PET-OMat-S (machine-learned potential) predicts that tetragonal VPtGa2 (space group P4/mmm) has a bulk modulus K of 148 GPa. LDA predicts that YScCu2Ga2 (space group P-3m1) (at 9 GPa) has a density of states N(E) averaged over approximately E_F ± 0.2 eV of 0.519 states/eV per atom. LDA gives tetragonal MgAuZn2 (space group I-4m2) an atomic volume of 15.1 A^3/atom. r2SCAN predicts that orthorhombic PbLaKSeTe2 (space group Cmcm) has a calculated minimum vertical band gap of 1.206 eV. rSCAN predicts that cubic Mo6AlGe (space group Pm-3) has a density of states N(E) averaged over approximately E_F ± 0.4 eV of 0.458 states/eV per atom. PBEsol predicts that monoclinic ZrVC (space group C2/m) has a calculated E_gap of 0.00 eV. LDA predicts that trigonal Cd2HgS2Te (space group P3m1) has an enthalpy of formation of -0.43 eV/atom. PBEsol predicts that rhombohedral Cs4BeSb2 (space group R-3m) has a Debye temperature Θ_D from the average sound velocity of 103.1 K.